{"compound": "β-Si3N4(0001) with NH2 at 6.0 × 10¹⁴ cm⁻² and NH at 6.0 × 10¹⁴ cm⁻²", "system": "reaction N-H* + Sn(tBu)(NMe2)3 → N-Sn(tBu)(NMe2)2* + HNMe2 (first ligand exchange), 1.50 nm² surface cell", "method": "r²SCAN+rVV10", "Sn–N interatomic distance for the new bond in the product structure [Å]": 2.04}